Relaxed structures from a DFT study of these cases:
- Cu on Si's site with added H near the interface of SiO2 on Si(001)
- Cu on Si's site near the interface of SiO2 on Si(001)

They can include metastable forms and reference structures, such as a clean host or a free molecule. Learned potentials proposed many of the starting structures, and made any amorphous part.

A periodic cell (CuH7O86Si165, charge -1, net moment 1 μB), relaxed in HSE06:
259
Lattice="12.1738 0 0 0 12.1738 0 -0.3008 0.1299 29.8115" pbc="T T T"
O 0.969 8.332 0.031
O 5.982 6.084 0.128
Si 9.37 11.264 0.134
O 3.822 1.382 0.244
Si 2.464 8.955 0.421
O 10.434 10.119 0.515
Si 2.271 0.926 0.568
Si 5.3 1.919 0.719
Si 4.493 5.562 0.651
Si 7.467 6.627 0.698
Si 11.728 7.688 0.659
Si 7.129 10.572 0.657
Si 11.912 3.916 0.767
Si 9.566 3.301 0.929
O 9.867 0.337 1.014
Si 2.329 10.984 1.703
Si 3.523 7.346 1.839
Si 6.12 0.081 1.948
Si 10.915 9.441 1.95
Si 1.123 2.439 1.971
Si 12.105 5.879 2.008
Si 7.21 8.596 1.957
Si 4.828 3.742 2.079
Si 8.419 4.98 2.063
Si 9.663 1.405 2.239
Si 0.524 10.418 3.187
Si 4.177 11.563 3.163
Si 2.927 3.149 3.328
Si 1.771 6.647 3.277
Si 5.328 8.015 3.258
Si 6.645 4.29 3.426
Si 10.253 5.564 3.41
Si 9.046 9.097 3.352
Si 7.809 0.693 3.453
Si 11.587 1.783 3.462
Si 3.55 1.227 4.57
Si 1.131 8.552 4.562
Si 4.751 9.809 4.644
Si 10.881 3.68 4.703
Si 2.37 4.922 4.737
Si 5.994 6.184 4.656
Si 8.442 10.965 4.685
Si -0.047 12.112 4.737
Si 7.208 2.488 4.8
Si 9.655 7.35 4.782
Si 1.783 0.616 6.022
Si 5.334 1.842 6.027
Si 11.527 7.977 6.035
Si 2.933 9.159 5.989
Si 6.591 10.377 6.021
Si 9.069 3.075 6.086
Si 0.522 4.31 6.055
Si 4.205 5.533 6.054
Si 7.801 6.74 6.072
Si 10.26 11.561 6.056
Si 5.985 0.033 7.385
Si 9.669 1.232 7.406
Si 1.143 2.457 7.371
Si 4.778 3.677 7.391
Si 8.432 4.903 7.418
Si -0.072 6.138 7.399
Si 3.566 7.355 7.392
Si 7.194 8.567 7.411
Si 10.878 9.765 7.426
Si 2.36 10.976 7.385
Si 7.819 0.649 8.743
Si 11.493 1.864 8.746
Si 2.954 3.078 8.741
Si 4.173 11.583 8.75
Si 6.605 4.273 8.763
Si 10.269 5.524 8.753
Si 1.751 6.724 8.756
Si 5.388 7.938 8.778
Si 9.03 9.155 8.763
Si 0.531 10.409 8.755
Si -0.072 0.065 10.121
Si 3.555 1.248 10.098
Si 7.236 2.469 10.13
Si 10.908 3.698 10.109
Si 2.371 4.889 10.113
Si 5.984 6.086 10.138
Si 9.616 7.317 10.115
Si 1.116 8.562 10.077
Si 4.776 9.772 10.112
Si 8.427 11.002 10.1
Si 5.384 1.856 11.45
Si 11.459 7.924 11.415
Si 2.948 9.114 11.429
Si 10.251 11.641 11.448
Si 1.741 0.672 11.501
Si 9.075 3.123 11.475
Si 0.563 4.301 11.484
Si 4.164 5.496 11.518
Si 7.815 6.677 11.509
Si 6.603 10.389 11.459
Si 10.8 9.758 12.727
Si 9.687 1.311 12.824
Si 0.069 6.187 12.766
Si 3.435 7.304 12.834
Si 7.157 8.535 12.79
Si 2.32 10.938 12.751
Si 5.984 12.22 12.812
Si 1.203 2.506 12.915
Si 4.796 3.641 12.859
Si 8.489 4.891 12.937
Si 7.815 0.762 14.137
Si 5.31 7.928 14.127
Si 8.974 9.199 14.1
Si 0.455 10.326 14.053
Si 4.133 11.518 14.109
Si 11.504 1.911 14.226
Si 10.454 5.573 14.162
Si 3.064 3.019 14.34
Si 6.592 4.23 14.266
Cu 1.804 6.577 14.259
H 0.727 7.212 15.357
Si 9.752 7.444 15.437
Si 8.346 11.074 15.395
Si -0.12 12.129 15.426
Si 5.971 6.154 15.481
Si 4.757 9.742 15.511
Si 3.596 1.067 15.59
Si 10.982 3.759 15.623
Si 2.593 4.903 15.648
Si 7.16 2.399 15.737
Si 0.91 8.703 15.69
Si 7.953 6.604 16.605
Si 6.419 10.911 16.736
Si 10.21 11.488 16.73
Si 1.789 0.088 16.788
Si 8.925 3.58 16.847
Si 2.837 9.341 16.825
Si 0.76 4.345 16.945
Si 5.532 1.03 16.972
Si 11.142 8.595 17.003
O 8.32 5.084 17.09
Si 4.388 5.485 17.075
O 2.359 10.822 17.336
O 10.527 10.038 17.436
O 0.385 5.795 17.612
H 9.951 0.309 17.803
H 5.031 4.382 17.853
O 7.838 7.626 17.879
O 3.097 8.379 18.134
O 6.874 10.153 18.135
O 1.268 0.789 18.163
O 1.014 3.382 18.259
O 9.238 3.124 18.395
O 11.292 7.862 18.452
Si 4.18 7.265 18.638
Si 11.696 6.356 18.841
Si 7.032 8.678 18.784
Si 1.582 2.098 19.039
O 10.364 5.477 19.018
O 5.549 8.077 18.981
Si 4.602 1.326 19.185
O 3.195 2.174 19.238
Si 9.674 4.14 19.582
O 4.318 12.013 19.816
O 3.734 6.716 20.133
O 5.628 2.1 20.18
O 0.41 6.337 20.175
O 7.847 8.834 20.171
O 0.787 1.934 20.448
O 8.408 4.605 20.449
O 10.757 3.384 20.476
H 2.135 10.988 20.615
O 6.091 5.73 20.808
O 7.998 1.457 21.099
H 2.424 7.928 21.066
O 8.717 11.142 21.143
Si 3.465 11.386 21.065
O 10.588 0.857 21.152
Si 11.54 2.178 21.17
Si 4.716 6.354 21.384
Si 6.542 2.014 21.504
Si 7.274 4.905 21.526
Si 8.126 9.686 21.51
Si 9.111 0.433 21.664
Si 0.551 6.95 21.65
O 1.736 8.04 21.729
O 4.222 10.107 21.705
O 6.708 3.504 22.107
O 11.347 7.663 22.071
O 3.344 0.346 22.22
O 5.052 7.691 22.216
O 4.021 5.228 22.309
O 6.734 9.788 22.31
O 9.201 9.013 22.489
O 5.854 1.073 22.641
O 0.801 5.688 22.632
Si 5.244 9.247 22.593
O 11.779 2.644 22.703
O 7.779 5.799 22.781
Si 4.332 1.133 23.215
O 3.897 2.681 23.187
O 9.983 4.569 23.211
Si 10.39 8.233 23.217
O 9.037 0.526 23.281
Si 3.888 4.233 23.573
Si 11.018 3.503 23.839
Si 8.963 5.637 23.866
O 9.733 7.033 24.091
Si 1.09 5.31 24.162
O 11.261 9.153 24.233
O 5.004 9.418 24.196
O 2.474 4.517 24.282
O 11.304 0.237 24.484
Si 9.856 0.935 24.6
O 4.242 0.455 24.693
O 10.116 2.52 24.747
O -0.067 4.314 24.715
O 5.052 4.519 24.668
O 1.146 6.663 25.025
O 1.698 11.993 24.98
O 4.807 7.053 25.161
O 8.415 5.11 25.284
Si 5.437 8.508 25.465
O 7.06 8.502 25.635
Si 0.225 12.151 25.627
Si 11.177 9.37 25.842
Si 3.088 12.277 25.771
O 9.073 0.456 25.908
Si 4.953 5.609 25.859
O 9.591 9.414 26.127
O -0.243 10.74 26.306
Si 1.128 7.368 26.473
O 2.264 8.518 26.509
O 0.324 1.302 26.595
O 11.874 8.126 26.629
Si 8.075 9.269 26.645
O 2.914 1.389 26.746
O 6.29 5.73 26.741
O 3.305 11.004 26.736
Si 7.763 5.074 26.753
O 3.693 5.22 26.771
O 7.472 10.762 26.829
O 4.812 8.985 26.885
O 7.472 3.558 27.207
Si 8.294 12.103 27.198
Si 3.317 9.48 27.265
Si 1.566 1.921 27.478
O 1.76 3.542 27.634
O 1.402 6.197 27.576
O 7.294 1.047 27.774
Si 2.492 4.999 27.816
O 8.727 5.889 27.772
O 8.165 8.478 28.047
Si 7.296 2.523 28.427
O 9.331 11.728 28.378
Si 8.737 7.159 28.812
O 1.285 1.213 28.907
O 3.008 9.386 28.851
H -0.169 4.281 29.167
H 6.045 10.487 29.225
O 5.9 2.597 29.259
O 3.173 5.172 29.276
O 10.263 7.432 29.347
O 8.56 2.824 29.377

A periodic cell (CuH7O86Si165, charge -2), relaxed in HSE06:
259
Lattice="12.1738 0 0 0 12.1738 0 -0.3008 0.1299 29.8115" pbc="T T T"
O 0.967 8.332 0.029
O 5.981 6.082 0.126
Si 9.367 11.265 0.138
O 3.821 1.383 0.241
Si 2.462 8.955 0.424
O 10.436 10.125 0.517
Si 2.27 0.926 0.573
Si 5.299 1.919 0.724
Si 4.492 5.561 0.655
Si 7.464 6.627 0.703
Si 11.726 7.69 0.662
Si 7.127 10.573 0.663
Si 11.911 3.916 0.772
Si 9.565 3.303 0.934
O 9.861 0.345 1.008
Si 2.328 10.984 1.707
Si 3.522 7.345 1.841
Si 6.119 0.082 1.954
Si 1.122 2.438 1.976
Si 12.104 5.88 2.01
Si 7.208 8.595 1.961
Si 10.916 9.444 1.954
Si 4.826 3.742 2.082
Si 8.418 4.982 2.067
Si 9.661 1.406 2.243
Si 0.524 10.419 3.193
Si 4.176 11.563 3.17
Si 2.926 3.148 3.335
Si 1.77 6.647 3.282
Si 5.326 8.015 3.262
Si 6.644 4.292 3.429
Si 10.254 5.564 3.414
Si 9.046 9.094 3.354
Si 7.809 0.692 3.459
Si 11.586 1.781 3.467
Si 3.548 1.226 4.579
Si 1.131 8.552 4.568
Si 4.749 9.809 4.649
Si 10.881 3.68 4.709
Si 2.369 4.923 4.742
Si 5.992 6.184 4.661
Si 8.443 10.961 4.688
Si -0.046 12.113 4.745
Si 7.207 2.49 4.804
Si 9.657 7.349 4.787
Si 1.783 0.616 6.037
Si 5.333 1.847 6.033
Si 11.527 7.974 6.043
Si 2.932 9.159 5.997
Si 6.591 10.375 6.024
Si 9.067 3.077 6.091
Si 0.523 4.31 6.062
Si 4.204 5.536 6.061
Si 7.8 6.74 6.075
Si 10.261 11.554 6.061
Si 5.987 0.035 7.384
Si 9.667 1.227 7.403
Si 1.145 2.461 7.385
Si 4.774 3.681 7.402
Si 8.429 4.905 7.426
Si -0.07 6.136 7.409
Si 3.564 7.356 7.402
Si 7.196 8.566 7.417
Si 10.882 9.761 7.437
Si 2.358 10.972 7.399
Si 7.82 0.649 8.743
Si 11.488 1.856 8.744
Si 2.951 3.096 8.763
Si 6.599 4.283 8.774
Si 10.269 5.521 8.758
Si 1.751 6.725 8.772
Si 5.389 7.942 8.783
Si 9.033 9.146 8.77
Si 0.536 10.39 8.779
Si 4.179 11.588 8.752
Si -0.069 0.06 10.123
Si 3.554 1.253 10.1
Si 7.229 2.467 10.129
Si 10.902 3.686 10.107
Si 2.363 4.904 10.149
Si 9.631 7.313 10.127
Si 1.124 8.548 10.117
Si 4.783 9.781 10.112
Si 8.436 11.003 10.098
Si 5.966 6.092 10.155
Si 2.983 9.107 11.443
Si 1.742 0.672 11.502
Si 5.377 1.866 11.455
Si 9.063 3.118 11.473
Si 0.531 4.303 11.49
Si 7.815 6.676 11.502
Si 11.473 7.87 11.455
Si 6.616 10.395 11.457
Si 10.261 11.628 11.453
Si 4.144 5.551 11.561
Si 10.838 9.746 12.727
Si 2.34 10.94 12.741
Si 9.686 1.304 12.819
Si 0.057 6.131 12.843
Si 7.213 8.552 12.785
Si 5.99 12.226 12.811
Si 1.189 2.506 12.904
Si 4.765 3.654 12.855
Si 8.439 4.875 12.935
Si 3.452 7.361 12.927
Si 7.819 0.763 14.14
Si 10.393 5.536 14.127
Si 5.376 7.962 14.101
Si 9.016 9.206 14.099
Si 0.491 10.317 14.052
Si 4.144 11.523 14.109
Si 11.5 1.906 14.22
Si 3.039 3.026 14.333
Si 6.554 4.231 14.26
Cu 1.782 6.662 14.269
H 0.721 7.129 15.376
Si 9.762 7.424 15.422
Si 8.361 11.075 15.398
Si -0.102 12.125 15.407
Si 5.973 6.173 15.47
Si 4.777 9.744 15.505
Si 3.596 1.079 15.579
Si 10.967 3.755 15.609
Si 2.541 4.927 15.6
Si 0.979 8.657 15.64
Si 7.153 2.41 15.73
Si 7.958 6.604 16.594
Si 6.426 10.914 16.732
Si 10.241 11.472 16.714
Si 1.799 0.088 16.779
Si 8.924 3.58 16.839
Si 2.846 9.35 16.813
Si 0.757 4.326 16.924
Si 5.534 1.034 16.961
Si 4.354 5.499 17.03
Si 11.198 8.571 16.952
O 8.328 5.087 17.096
O 2.393 10.837 17.336
O 10.573 10.013 17.389
O 0.384 5.768 17.614
H 9.995 0.273 17.811
H 5.013 4.407 17.818
O 7.843 7.624 17.875
O 3.108 8.402 18.139
O 6.871 10.153 18.139
O 1.27 0.775 18.163
O 0.997 3.366 18.251
O 9.234 3.126 18.395
O 11.318 7.859 18.423
Si 4.178 7.266 18.613
Si 11.699 6.353 18.827
Si 7.031 8.673 18.773
Si 1.575 2.09 19.027
O 10.359 5.489 19.032
O 5.553 8.062 18.984
Si 4.6 1.332 19.171
O 3.188 2.171 19.241
Si 9.67 4.144 19.574
O 4.327 12.021 19.82
O 3.731 6.712 20.117
O 5.619 2.109 20.178
O 0.407 6.339 20.17
O 7.845 8.83 20.168
O 0.782 1.928 20.444
O 10.749 3.385 20.477
O 8.407 4.601 20.455
H 2.136 10.99 20.605
O 6.09 5.731 20.808
H 2.416 7.932 21.046
O 7.989 1.456 21.102
O 8.71 11.141 21.145
Si 3.466 11.39 21.055
O 10.582 0.857 21.154
Si 11.536 2.178 21.16
Si 4.709 6.356 21.366
Si 6.533 2.017 21.498
Si 7.271 4.905 21.524
Si 8.122 9.681 21.502
Si 0.551 6.95 21.64
Si 9.104 0.433 21.661
O 1.742 8.032 21.726
O 4.219 10.112 21.704
O 6.702 3.505 22.11
O 11.351 7.668 22.072
O 3.335 0.343 22.22
O 5.041 7.689 22.211
O 4.017 5.228 22.298
O 6.731 9.781 22.31
O 9.198 9.013 22.487
O 5.846 1.076 22.638
O 0.793 5.689 22.629
Si 5.239 9.244 22.585
O 11.776 2.641 22.698
O 7.775 5.797 22.784
Si 4.324 1.134 23.209
O 3.887 2.682 23.187
O 9.983 4.569 23.211
Si 10.388 8.234 23.212
O 9.032 0.525 23.282
Si 3.886 4.237 23.562
Si 11.018 3.501 23.832
Si 8.962 5.636 23.864
O 9.733 7.033 24.088
Si 1.087 5.311 24.155
O 11.255 9.155 24.233
O 5.001 9.416 24.191
O 2.474 4.526 24.277
O 11.301 0.236 24.485
Si 9.853 0.935 24.598
O 4.236 0.457 24.69
O 10.117 2.519 24.744
O -0.066 4.31 24.71
O 5.05 4.521 24.66
O 1.139 6.664 25.023
O 1.692 11.993 24.98
O 4.802 7.053 25.16
O 8.419 5.11 25.285
Si 5.433 8.508 25.46
O 7.056 8.503 25.635
Si 0.22 12.151 25.628
Si 11.172 9.368 25.841
Si 3.084 12.277 25.768
O 9.074 0.458 25.909
Si 4.95 5.607 25.853
O 9.587 9.412 26.13
O -0.247 10.739 26.306
Si 1.125 7.367 26.47
O 2.26 8.518 26.506
O 0.321 1.301 26.597
O 11.872 8.126 26.628
Si 8.07 9.27 26.646
O 2.911 1.389 26.745
O 6.289 5.729 26.734
O 3.301 11.004 26.733
Si 7.762 5.076 26.753
O 3.693 5.215 26.767
O 7.469 10.764 26.826
O 4.808 8.986 26.88
O 7.471 3.56 27.21
Si 8.294 12.104 27.2
Si 3.313 9.48 27.264
Si 1.565 1.92 27.482
O 1.76 3.541 27.632
O 1.403 6.196 27.572
O 7.295 1.05 27.773
Si 2.493 4.997 27.815
O 8.723 5.894 27.771
O 8.158 8.479 28.048
Si 7.296 2.525 28.431
O 9.328 11.725 28.379
Si 8.732 7.161 28.817
O 3.003 9.386 28.848
O 1.286 1.211 28.908
H -0.172 4.278 29.17
H 6.047 10.49 29.227
O 5.899 2.596 29.259
O 3.174 5.173 29.273
O 10.26 7.438 29.346
O 8.561 2.827 29.378

A periodic cell (CuH7O86Si165, charge -2), relaxed in r2SCAN:
259
Lattice="12.1738 0 0 0 12.1738 0 -0.3008 0.1299 29.8115" pbc="T T T"
O 5.977 6.064 0.097
Si 9.361 11.246 0.113
O 3.816 1.387 0.202
Si 2.466 8.945 0.406
Si 2.266 0.92 0.542
O 10.425 10.092 0.478
Si 4.489 5.548 0.642
Si 11.731 7.676 0.636
Si 7.118 10.561 0.633
Si 5.293 1.918 0.7
Si 11.914 3.906 0.733
Si 7.463 6.612 0.677
Si 9.565 3.284 0.897
O 9.875 0.314 0.996
Si 2.327 10.978 1.681
Si 3.522 7.336 1.826
Si 6.117 0.077 1.927
Si 1.122 2.43 1.95
Si 7.207 8.583 1.936
Si 10.913 9.43 1.926
Si 8.418 4.963 2.038
Si 12.106 5.866 1.984
Si 4.826 3.732 2.072
Si 9.665 1.392 2.219
Si 5.328 8.005 3.248
Si 0.519 10.412 3.169
Si 4.175 11.558 3.151
Si 2.923 3.137 3.32
Si 1.768 6.637 3.265
Si 9.045 9.087 3.333
Si 7.81 0.685 3.437
Si 11.586 1.777 3.449
Si 6.647 4.282 3.415
Si 10.253 5.551 3.392
Si 3.548 1.217 4.569
Si 1.127 8.545 4.551
Si 4.75 9.801 4.633
Si 10.881 3.672 4.698
Si 2.368 4.913 4.729
Si 5.994 6.174 4.651
Si 8.443 10.955 4.673
Si -0.046 12.106 4.727
Si 7.21 2.479 4.792
Si 9.656 7.339 4.767
Si 1.782 0.606 6.026
Si 5.335 1.837 6.027
Si 11.525 7.966 6.031
Si 2.931 9.152 5.984
Si 6.592 10.367 6.015
Si 9.069 3.067 6.085
Si 0.524 4.302 6.055
Si 4.203 5.525 6.052
Si 7.803 6.731 6.067
Si 10.262 11.549 6.051
Si 9.672 1.22 7.404
Si 1.143 2.45 7.379
Si 4.774 3.672 7.399
Si 8.432 4.897 7.422
Si -0.071 6.129 7.404
Si 3.564 7.348 7.393
Si 7.199 8.558 7.412
Si 10.881 9.754 7.429
Si 2.358 10.963 7.391
Si 5.989 12.198 7.383
Si 7.824 0.637 8.745
Si 11.491 1.851 8.752
Si 2.95 3.077 8.76
Si 6.601 4.271 8.771
Si 10.27 5.516 8.761
Si 1.752 6.72 8.768
Si 5.388 7.932 8.779
Si 9.036 9.141 8.772
Si 0.535 10.387 8.774
Si 4.177 11.578 8.751
Si -0.069 0.052 10.133
Si 3.552 1.238 10.111
Si 7.23 2.456 10.131
Si 10.904 3.684 10.118
Si 2.349 4.886 10.14
Si 9.636 7.311 10.135
Si 1.117 8.543 10.115
Si 4.787 9.771 10.114
Si 8.441 10.994 10.11
Si 5.973 6.084 10.154
Si 2.971 9.12 11.443
Si 1.743 0.656 11.52
Si 5.383 1.843 11.462
Si 9.063 3.105 11.478
Si 0.53 4.312 11.512
Si 4.151 5.48 11.544
Si 7.82 6.668 11.509
Si 11.473 7.888 11.473
Si 6.617 10.385 11.468
Si 10.267 11.617 11.473
Si 9.69 1.298 12.832
Si 7.221 8.542 12.796
Si 10.864 9.755 12.774
Si 2.319 10.928 12.788
Si 5.99 12.211 12.833
Si 1.194 2.505 12.914
Si 4.783 3.623 12.878
Si 8.464 4.869 12.939
Si 0.08 6.164 12.867
Si 3.524 7.334 12.873
H 2.564 7.983 14.093
Si 5.398 7.96 14.137
Si 9.02 9.193 14.12
Si 4.14 11.515 14.136
Si 7.828 0.744 14.158
Si 11.502 1.911 14.233
Si 10.407 5.546 14.152
Si 0.502 10.286 14.153
Si 6.577 4.226 14.277
Cu 1.747 6.69 14.309
Si 3.041 3.03 14.354
Si 8.359 11.056 15.427
Si -0.107 12.143 15.427
Si 5.972 6.157 15.5
Si 9.752 7.409 15.453
Si 3.585 1.079 15.61
Si 10.963 3.753 15.624
Si 2.539 4.966 15.588
Si 1.008 8.469 15.595
Si 4.739 9.731 15.551
Si 7.164 2.396 15.746
Si 7.954 6.587 16.629
Si 10.255 11.45 16.732
Si 1.779 0.093 16.814
Si 2.756 9.343 16.835
Si 6.417 10.898 16.756
Si 8.928 3.565 16.864
Si 0.754 4.346 16.919
Si 11.251 8.518 16.933
Si 5.538 1.032 16.976
O 8.319 5.068 17.139
Si 4.33 5.521 17.055
O 10.65 9.983 17.349
O 2.368 10.845 17.381
O 0.389 5.779 17.62
H 4.965 4.414 17.845
H 9.989 0.209 17.863
O 7.826 7.602 17.913
O 1.256 0.784 18.202
O 1.026 3.383 18.24
O 3.065 8.425 18.189
O 6.88 10.149 18.168
O 9.259 3.105 18.416
O 11.328 7.859 18.441
Si 4.144 7.291 18.639
Si 11.707 6.353 18.842
Si 7.018 8.665 18.804
Si 1.583 2.11 19.042
O 10.362 5.489 19.038
O 5.528 8.079 19.014
Si 4.613 1.349 19.175
O 3.197 2.182 19.255
Si 9.673 4.146 19.588
O 4.356 12.028 19.817
O 3.705 6.715 20.139
O 5.623 2.141 20.184
O 0.425 6.321 20.182
O 7.836 8.811 20.2
O 8.391 4.604 20.443
O 0.794 1.972 20.465
O 10.748 3.41 20.518
H 2.146 11.003 20.567
O 6.066 5.717 20.804
Si 3.472 11.392 21.034
O 8.001 1.475 21.081
H 2.405 7.947 21.082
O 8.713 11.146 21.127
O 10.595 0.866 21.152
Si 11.542 2.195 21.181
Si 4.696 6.358 21.379
Si 6.545 2.03 21.499
Si 7.262 4.912 21.523
Si 8.123 9.691 21.516
Si 9.108 0.441 21.643
Si 0.549 6.923 21.659
O 4.213 10.104 21.684
O 1.744 8.003 21.783
O 6.714 3.511 22.135
O 11.337 7.64 22.07
O 3.336 0.342 22.204
O 5.063 7.693 22.211
O 4.002 5.242 22.328
O 6.731 9.811 22.325
O 9.204 9.033 22.508
O 5.858 1.067 22.626
O 0.775 5.654 22.645
Si 5.239 9.254 22.579
O 11.78 2.639 22.727
O 7.776 5.829 22.764
Si 4.332 1.127 23.193
O 3.895 2.678 23.174
O 9.977 4.573 23.208
Si 10.393 8.232 23.217
O 9.018 0.526 23.265
Si 3.878 4.227 23.576
Si 11.004 3.503 23.849
Si 8.954 5.647 23.855
O 9.732 7.039 24.106
Si 1.077 5.291 24.177
O 11.282 9.148 24.228
O 4.983 9.428 24.186
O 2.461 4.494 24.299
O 11.292 0.229 24.461
Si 9.841 0.929 24.583
O 4.245 0.445 24.673
O 10.093 2.516 24.75
O -0.088 4.308 24.745
O 5.044 4.502 24.679
O 1.136 6.656 25.029
O 1.693 11.987 24.957
O 4.801 7.046 25.127
O 8.388 5.107 25.263
Si 5.432 8.502 25.439
O 7.059 8.486 25.599
Si 0.217 12.153 25.603
Si 3.087 12.27 25.748
Si 11.176 9.373 25.835
O 9.061 0.438 25.89
Si 4.943 5.613 25.852
O 9.584 9.422 26.103
O -0.246 10.747 26.302
Si 1.117 7.369 26.475
O 2.26 8.516 26.494
O 0.314 1.314 26.56
O 11.863 8.13 26.636
Si 8.066 9.258 26.617
O 2.91 1.388 26.721
Si 7.748 5.072 26.739
O 6.278 5.741 26.744
O 3.308 10.999 26.719
O 3.675 5.25 26.765
O 7.448 10.746 26.806
O 4.817 8.969 26.869
O 7.455 3.55 27.181
Si 3.322 9.473 27.249
Si 8.274 12.088 27.178
Si 1.56 1.921 27.453
O 1.753 3.543 27.608
O 1.383 6.202 27.589
O 7.269 1.033 27.749
Si 2.477 5.002 27.811
O 8.729 5.875 27.753
O 8.159 8.465 28.02
Si 7.285 2.512 28.402
O 9.319 11.716 28.354
Si 8.734 7.148 28.794
O 3.018 9.377 28.836
O 1.275 1.202 28.878
H -0.166 4.273 29.133
O 5.89 2.605 29.235
H 6.037 10.478 29.196
O 8.562 2.794 29.343
O 3.161 5.149 29.273
O 10.267 7.425 29.316
O 0.67 8.453 29.807
